Computed values

* bare copper(111), reaction [C9H16N2]* + Ru(tmm)(CO)3 → [C9H16N2]Ru(tmm)(CO)2* + CO (Ru(tmm)(CO)3 = tricarbonyl(trimethylenemethane)ruthenium) at a full inhibitor layer of 1,3-diisopropylimidazol-2-ylidene (bound by IiPr → IiPr*; 1.3 per nm²), at a gas pressure of 10 Pa, in a 1.48 nm² simulation cell: transition-state theory on rev-vdW-DF2//r²SCAN+rVV10 (remark: not checked against measurements; from a constrained structure, not a true saddle; with estimated vibrations) log10(k/s⁻¹) from the adsorbed state at 250 °C -24.8
* TiN (100), bare, reaction [CH3O3S]* + Ru(EtCp)2 → EtCp* + [CH3O3S]Ru(EtCp)* (Ru(EtCp)2 = bis(ethylcyclopentadienyl)ruthenium) at a full inhibitor layer of methanesulfonic acid (bound by MeSO3H → CH3SO3* + ½ H2; 5.6 per nm²), less one molecule per cell,, supercell area of 1.78 nm²: rev-vdW-DF2//r²SCAN+rVV10 (remark: not checked against measurements; a lower path may exist; from a constrained structure, not a true saddle) apparent barrier (transition state vs. separated reactants) 6.74 eV, reaction barrier from the adsorbed state 7.46 eV
* bare tungsten(110), reaction [C6H5O]* + HfCl4 → Cl* + [C6H5O]HfCl3* at a full inhibitor layer of phenol (bound by phenol → C6H5O* + ½ H2; 2.7 per nm²), at a gas pressure of 10 Pa, in a 1.48 nm² simulation cell: transition-state theory on r²SCAN+rVV10 (remark: not checked against measurements; from a constrained structure, not a true saddle; the product can fall back, so it assumes a further step that takes 1 s; the top may be a constrained point on the way into the layer; with estimated vibrations) base-10 logarithm of the per-site net rate in s⁻¹ at 150 °C, assuming no competing reactions 3.2, base-10 logarithm of the per-site net rate in s⁻¹ at 250 °C, assuming no competing reactions -0.1, base-10 logarithm of the per-site net rate in s⁻¹ at 350 °C, assuming no competing reactions -2.3
* Cl-terminated monoclinic HfO₂(1̄11) (2.3 terminal and 6.9 bridging Cl nm⁻²), reaction Cl* + MoO2Cl2 → MoO2Cl3* (bound by one of its O in the place of that Cl), supercell area of 1.31 nm²: r²SCAN+rVV10 (remark: includes the strain of a crowded layer) atoms-in-molecules (AIM) charge of the reacting Hf atom at the transition state 2.69 e, atoms-in-molecules (AIM) charge of the reacting Cl atom at the transition state -0.67 e, atoms-in-molecules (AIM) charge of the reacting Mo atom at the transition state 2.48 e, atoms-in-molecules (AIM) charge of the reacting O atom at the transition state -0.87 e